First-principles data

We ran HSE06 ΔSCF on r2SCAN+rVV10 geometries on a surface Al atom (bonded to 3 O, and to N of the adsorbate; 0.5 Å above the adsorbate-free surface's top heavy atom) beside intact adsorbed SiH2(NHtBu)2 on bare (0001) surface of α-Al2O3 (adsorption density 0.73 nm⁻²) (remark: its lab check passed, but had no case like this; partly dissociated, with a bond stretched by over 18%; a bond of the surface opens) and found that its core-level Al 2p3/2 binding-energy shift (relative to the substrate's own line) is -0.24 eV.